| crystal | space group | case | functional | result |
|---|---|---|---|---|
| orthorhombic Ge4Si | Imma | -3% isotropic strain within the (010) plane | Tersoff (force field) | E_strained − E_unstrained 24.20 meV/atom; avg. in-plane stress (+ = tension) -6.122 GPa |
| tetragonal Tl2In2IClBr2 | P4mm | uniaxial [110] strain of -3.6%, laterally clamped | PET-OMAD-S (machine-learned potential) | E_strained − E_unstrained 4.184 meV/atom; σ (uniaxial, tension positive) -1.312 GPa |
| Ti4NiP | P4/mcc | +1.5% biaxial strain in the (100) plane | PET-OMat-S (machine-learned potential) | E_strained − E_unstrained 3.836 meV/atom; avg. in-plane stress (+ = tension) 2.764 GPa |
| AsNbO4 | Pna21 | +2.4% uniaxial strain along [001] | MACE-MPA-0 (machine-learned potential) | E_strained − E_unstrained 3.023 meV/atom; σ (uniaxial, tension positive) 2.711 GPa |
| Sn9Si3O16 | C222 | +1.5% biaxial strain in the (001) plane | DFT-PBEsol | E_strained − E_unstrained 3.501 meV/atom; avg. in-plane stress (+ = tension) 2.515 GPa |
| Ta2NbN3 | P3 | -1.6% uniaxial strain along [11-20] | DFT-PBEsol | E_strained − E_unstrained 4.113 meV/atom; σ (uniaxial, tension positive) -7.030 GPa |
| tetragonal Mg2SnSiN4 | I-4 | under biaxial strain of +3% in the (100) plane, other dimensions fixed | MACE-MPA-0+D3(BJ) (machine-learned potential) | E_strained − E_unstrained 21.30 meV/atom; avg. in-plane stress (+ = tension) 8.685 GPa |
| WMoSe3Te | - | two-dimensional (2D) nanosheet, +1.5% uniaxial strain along the shortest lattice vector, other dimensions fixed | Stillinger-Weber (force field) | E_strained − E_unstrained 2.496 meV/atom; uniaxial stress as force per unit width (positive for tension) 1.617 N/m |
| L12 FeNi3 | Pm-3m | -1% isotropic strain within the (001) plane | EAM (force field) | E_strained − E_unstrained 2.677 meV/atom; avg. in-plane stress (+ = tension) -4.338 GPa |
| Co2NiCu2 | P3m1 | +1.5% uniaxial strain along [0001], other dimensions held | EAM (force field) | E_strained − E_unstrained 2.194 meV/atom; σ (uniaxial, tension positive) 4.041 GPa |
| rhombohedral InSbSe2Te | R3m | +2% isotropic strain within the (0001) plane | MACE-MPA-0+D3(BJ) (machine-learned potential) | E_strained − E_unstrained 4.262 meV/atom; avg. in-plane stress (+ = tension) 1.265 GPa |
| tetragonal MgZnO2 | P-4m2 | -2% isotropic strain within the (001) plane | PBE+D4 | E_strained − E_unstrained 2.980 meV/atom; avg. in-plane stress (+ = tension) -1.958 GPa |
| FeCoMn2 | F-43m | +1% biaxial strain in the (111) plane | MACE-MPA-0 (machine-learned potential) | E_strained − E_unstrained 2.002 meV/atom; avg. in-plane stress (+ = tension) 2.806 GPa |
| monoclinic PtPdTe2Se2 | Pm | ε_[010] = -1.2%, uniaxial | MACE-MPA-0 (machine-learned potential) | E_strained − E_unstrained 0.779 meV/atom; σ (uniaxial, tension positive) -0.875 GPa |
| W3Re | Immm | +4.5% uniaxial strain along [001], other dimensions held | EAM (force field) | E_strained − E_unstrained 50.00 meV/atom; σ (uniaxial, tension positive) 23.81 GPa |
| PtPdSi2 | P21/m | +1.2% uniaxial strain along [001] | PET-OMat-S (machine-learned potential) | E_strained − E_unstrained 1.227 meV/atom; σ (uniaxial, tension positive) 2.076 GPa |